Calculations on wurtzite gallium arsenide with GFN1-xTB (tight binding) yield a bulk elastic modulus of 53 GPa. In the lab, GaAs (zincblende, F-43m) shows a bulk modulus of 74.8 GPa.
With PBEsol, we obtain for Ni2AuIn3 [Cccm, orthorhombic] (pressurized to 5 GPa) a distance from Au to its farthest first-shell neighbor of 2.704 Å and a dilatation ΔV/V of -3.907 %.